Simulation summary

Calculations on InSSb in C2/m with rev-vdW-DF2 (remark: without LO-TO splitting) yield a top zone-centre optical mode of 261 cm⁻¹.